Calculated properties

## monoclinic zirconium oxide, N-for-O substitution complexed with a Ta-for-Zr substitution, charge +1, spin 1/2, on the O site with 3 Zr at a mean 2.09 Å, about C1 symmetry, nucleus: Zr with 6 O at 2.06 to 2.25 Å and 1 N at 2.18 Å, 2.18 Å from the atom with the most spin
PBEsol on HSE06 geometries results
remark: not checked against measurements; this charge is never the stable one
quadrupole coupling eQVzz/h of ⁹¹Zr: -24.0 MHz

## hydroxylated α-cristobalite SiO2(101) (single silanols, 4.9 OH/nm²), band of the O-H stretch of hydrogen-bonded OH bonded to Si (one mode per cell) at the reacting site before the step O-HfCl2(OH)* + H2O → O-HfCl(OH)2* + HCl (earlier: HfCl4 binds at O-H and loses Cl as HCl, then H2O replaces the grafted group's Cl with OH, releasing HCl), lateral cell size 1.6 nm²
r²SCAN+rVV10 results
remark: not checked against measurements
infrared intensity (per cell, field normal to the surface): 270 km/mol

## amorphous 1:3:2 indium-gallium-zinc oxide, O atom (bonded to 3 Ga; 2.63 Å from the defect) at an O vacancy holding one H (charge -1; as H on metal; the missing O was bonded to 2 Ga and 1 Zn; nearest metals Ga at 1.6 Å, Zn at 1.7 Å, Ga at 1.9 Å, Ga at 2.9 Å and Zn at 3.4 Å)
r2SCAN meta-GGA results
remark: such values missed their lab check; a learned potential made the glass; it may ionize in a larger cell; metals trap two of the electrons, and in HSE06 such forms are almost never as stable as charge +1
quadrupole coupling C_Q of ¹⁷O: 5.22 MHz
field-gradient asymmetry η: 0.10

## alpha-Al2O3 in R-3c, Hf on Al's site next to a vacancy of O, charge -1, spin 1, about C1 symmetry, nucleus: O with 4 Al at 1.82 to 2.07 Å, 3.05 Å from the atom with the most spin
r²SCAN on HSE06 geometries results
remark: the ground state is unsure; in a test radical the isotropic part was over 25% off the all-electron value
isotropic ¹⁷O hyperfine coupling a: -40.9 MHz
axial ¹⁷O hyperfine coupling b (A∥ = a + 2b): -3.69 MHz

## amorphous InGaZnO4 surface at a coverage of 6.9 OH per nm², Br atom (in Br2HOSn; bonded to Sn; one of 2 alike) of the adsorbed product of the step O-SnBr3* + H2O → O-SnBr2(OH)* + HBr (earlier: SnBr4 binds at O-H and loses Br as HBr), θ = 0.86 nm⁻²
HSE06 ΔSCF on r²SCAN+rVV10 geometries results
remark: not checked against measurements; one small patch, and a learned potential made the glass; the surface is metastable, as it has a lower form; the product may have lower forms
core-level Br 3d5/2 binding-energy shift (relative to Br bonded to Sn in gaseous SnBr4): -2.42 eV

## zinc-blende gallium monoarsenide in F-43m, no. 216, C-for-As substitution complexed with a Si-for-Ga substitution, global-minimum configuration found for each charge state
DD-r²SCAN results
lowest principal value of the elastic dipole (positive if it expands the crystal) (charge 0): -16.0 eV
middle principal value of the elastic dipole (positive if it expands the crystal) (charge 0): -14.5 eV
highest principal value of the elastic dipole (positive if it expands the crystal) (charge 0): -14.5 eV

## cadmium(II) telluride (CdTe) in F-43m, no. 216, equitriaxial tensile stress state
RPBE results
hydrostatic tensile stress (at 0.8% mean linear strain): 0.68 GPa
hydrostatic tensile stress (at 2% mean linear strain): 1.56 GPa
hydrostatic tensile stress (at 4% mean linear strain): 2.69 GPa
hydrostatic tensile stress (at 6% mean linear strain): 3.48 GPa
hydrostatic tensile stress (at 8% mean linear strain): 4.00 GPa
hydrostatic tensile stress (at 10% mean linear strain): 4.33 GPa

## diamond-cubic germanium, interstitial Al atom, in the q = +1 charge state
PBEsol (partly with r²SCAN force constants) + T-matrix results
remark: not checked against measurements; from a small supercell, whose images affect the defect strongly; the host's gap nearly or wholly closes in this functional
lowest resonant phonon-scattering frequency (sharp or broad, from the scattering phase shifts): 4.0 THz

## amorphous Ga-Zn oxide (Ga:Zn = 2:1), Zn atom (bonded to 4 O; 3.91 Å from the defect) at interstitial H (charge -1; as H on metal; nearest metals Ga at 1.6 Å, Ga at 2.0 Å, Ga at 2.5 Å, Ga at 3.1 Å and Zn at 3.4 Å)
r2SCAN meta-GGA results
remark: not checked against measurements; a learned potential made the glass; usually not the lowest form at this charge; without the cell's charged background, about 0.2 eV higher per unit of positive charge; with the core hole its sign may differ
initial-state Zn 1s binding-energy shift (relative to its element's mean in the defect-free film): -0.27 eV
initial-state Zn 1s binding-energy shift (relative to the same atom without the defect): -0.06 eV

## a single Hf adatom at a close-packed step of fcc Co(100)
RPBE results
remark: the adatom is metastable, as it's lower once it enters or rearranges the surface
distance to the nearest Co atom (at the step's foot): 2.51 Å
Bader charge (at the step's foot): 1.10 e
magnitude of its Hirshfeld spin moment (at the step's foot): 0.62 μB

## rhombohedral lanthanum aluminum oxide, Sn-for-Al substitution, global-minimum configuration found for each charge state
HSE06 hybrid DFT results
remark: rough, as the host's stress is far from linear; it may have changed its form; not checked against measurements
change in formation energy at +2% biaxial strain in the (001) plane (charge -1, Fermi level at the valence band top): -1450 meV

## amorphous In-Ga-Zn oxide (In:Ga:Zn = 10:1:1), O atom (of those within 4 Å) whose 1s level changes most at an O vacancy holding one H (charge -1; with two electrons trapped on metals)
LAK ΔSCF on r²SCAN geometries results
remark: not checked against measurements; a learned potential made the glass; most sites may ionize in a larger cell; some sites aren't minima in HSE06; some sites include a lasting rearrangement of the glass; most sites are probably less stable than at charge +1
scatter (1σ) of the core-level O 1s binding-energy shift (over 23 sites): 0.36 eV